We ran GGA-PBEsol on the (10-16)[1-210] symmetric tilt grain boundary in hcp Hf (remark: the same calculation in r2SCAN missed its lab check) and found that its grain boundary energy per unit area is 0.889 J/m2.